DFT results

[SnI(H₂O)₅]+ in aqueous media, pentagonal pyramidal, singlet
functional: ωB97M-V/SMD//B3LYP-D4 with no outer waters
remark: a structure keeps a stray imaginary mode
WBI(Sn–I): 0.79
Sn–Ow Wiberg bond index (min): 0.15
highest Wiberg bond index (WBI) between Sn and a coordinated water molecule: 0.22